- alpha-cristobalite SiO$_2$ (101) surface carrying 4.9 × 10¹⁴ single silanols/cm², band of the O-C stretch of CH3 bonded to O (the lower in wavenumber of 2 such; one mode per cell) at the reacting site after the step O-Hf(OMe)3* → O-HfH(OMe)2* + H2C=O (earlier: Hf(OMe)4 monomer binds at O-H and loses OMe as MeOH), cell area 1.6 nm²: rev-vdW-DF2 (remark: such values missed their lab check in r2SCAN+rVV10; the product may have lower forms) harmonic vibrational frequency 1022 1/cm